2H-SiC (P63mc), +4.5% shear strain between [1-100] and [0001] | DFT-HSE06 | calculated smallest direct gap: 5.115 eV [expt.: unstrained SiC (3C, F-43m): smallest direct gap = 6.0 eV (298 K)]